DFT results

According to r2SCAN+rVV10, C14H14N2Na2O5 (space group Pc, monoclinic) has a bulk over shear modulus of 1.95, a longitudinal sound speed of 4.27 km/s, a transverse sound speed of 2.36 km/s, a mean sound speed of 2.63 km/s, a Debye temperature of 376 K and a minimum lattice thermal conductivity of 1.2 W/(m K).

According to r²SCAN, Y5IrIn4 (space group P4/mmm) (remark: metallic, and in good metals electrons carry most of the heat) has a bulk over shear modulus of 2.42, a longitudinal sound speed of 3.87 km/s, a transverse sound speed of 2.00 km/s, a mean sound speed of 2.24 km/s, a Debye temperature of 227 K and a minimum lattice thermal conductivity of 0.51 W/(m K).

According to r²SCAN, Sc6As3Se2S (space group C2/m, monoclinic) (remark: metallic, and in good metals electrons carry most of the heat) has a bulk over shear modulus of 1.49, a longitudinal sound speed of 6.02 km/s, a transverse sound speed of 3.58 km/s, a mean sound speed of 3.97 km/s, a Debye temperature of 435 K and a minimum lattice thermal conductivity of 0.99 W/(m K).

At the r²SCAN level, Cu5AuZn4 intermetallic (space group P4/mmm, tetragonal) (remark: metallic, and in good metals electrons carry most of the heat) shows a bulk over shear modulus of 4.22, a longitudinal sound speed of 4.29 km/s, a transverse sound speed of 1.82 km/s, a mean sound speed of 2.06 km/s, a Debye temperature of 261 K and a minimum lattice thermal conductivity of 0.80 W/(m K).

According to r2SCAN+rVV10, copper antimony ditelluride (space group Pnma, orthorhombic) has a bulk over shear modulus of 1.87, a longitudinal sound speed of 3.32 km/s, a transverse sound speed of 1.86 km/s, a mean sound speed of 2.07 km/s, a Debye temperature of 201 K and a minimum lattice thermal conductivity of 0.42 W/(m K). As measured, CuSbTe2 (phase not stated) has a Debye temperature of 175 K.

According to r²SCAN, Co28Al intermetallic (space group I-43m, cubic) (remark: metallic, and in good metals electrons carry most of the heat) has a bulk over shear modulus of 3.14, a longitudinal sound speed of 5.92 km/s, a transverse sound speed of 2.80 km/s, a mean sound speed of 3.15 km/s, a Debye temperature of 423 K and a minimum lattice thermal conductivity of 1.3 W/(m K).

According to r²SCAN, copper gold selenide (CuAuSe4) (space group P21/m, monoclinic) has a bulk over shear modulus of 1.65, a longitudinal sound speed of 3.16 km/s, a transverse sound speed of 1.83 km/s, a mean sound speed of 2.04 km/s, a Debye temperature of 214 K and a minimum lattice thermal conductivity of 0.48 W/(m K).

According to r²SCAN, barium titanium sulfide (space group Cc, monoclinic) has a bulk over shear modulus of 2.12, a longitudinal sound speed of 4.08 km/s, a transverse sound speed of 2.20 km/s, a mean sound speed of 2.45 km/s, a Debye temperature of 254 K and a minimum lattice thermal conductivity of 0.57 W/(m K).

At the r²SCAN level, Mg16AuAl12 intermetallic (space group Cm, monoclinic) (remark: metallic, and in good metals electrons carry most of the heat) shows a bulk over shear modulus of 2.07, a longitudinal sound speed of 5.86 km/s, a transverse sound speed of 3.17 km/s, a mean sound speed of 3.54 km/s, a Debye temperature of 392 K and a minimum lattice thermal conductivity of 0.94 W/(m K).

At the r²SCAN level, Cu2ZrSi (space group Cmcm) (remark: metallic, and in good metals electrons carry most of the heat) shows a bulk over shear modulus of 2.31, a longitudinal sound speed of 5.88 km/s, a transverse sound speed of 3.08 km/s, a mean sound speed of 3.44 km/s, a Debye temperature of 420 K and a minimum lattice thermal conductivity of 1.1 W/(m K).

At the r²SCAN level, Y6MgZn intermetallic (space group I4/mmm, tetragonal) (remark: metallic, and in good metals electrons carry most of the heat) shows a bulk over shear modulus of 1.51, a longitudinal sound speed of 4.31 km/s, a transverse sound speed of 2.55 km/s, a mean sound speed of 2.83 km/s, a Debye temperature of 273 K and a minimum lattice thermal conductivity of 0.55 W/(m K).

At the r²SCAN level, ZrTaAu (space group P4/nmm) (remark: metallic, and in good metals electrons carry most of the heat) shows a bulk over shear modulus of 2.64, a longitudinal sound speed of 4.19 km/s, a transverse sound speed of 2.10 km/s, a mean sound speed of 2.36 km/s, a Debye temperature of 262 K and a minimum lattice thermal conductivity of 0.65 W/(m K).